| crystal | system | method | remark | core-level Mo 3d5/2 binding energy (from the Fermi level, calibrated to one measured line) [eV] | core-level Mo 3d5/2 binding-energy shift (relative to the substrate's own line) [eV] |
|---|---|---|---|---|---|
| uncovered (110) face of molybdenum | surface Mo atom (bonded to H and 10 Mo; level with the adsorbate-free surface's top heavy atom; one of 4 alike) beside reacted SiH3(NEt2) (split into C4H11NSi (on Mo) and 2 × H (on Mo)), surface coverage 0.89 nm⁻² | PBEsol ΔSCF on r2SCAN+rVV10 geometries | its lab check passed, but had no case like this; other products may be lower | 227.69 | -0.21 |